Computed values

Q: What does r2SCAN give for Mg3WO6 [R-3]?
A: The r2SCAN electronic dielectric constant is 3.81.

Q: What does r2SCAN+rVV10 give for K2PdAs2 [Cmcm]?
A: The ΔHf is -0.6 eV atom⁻¹.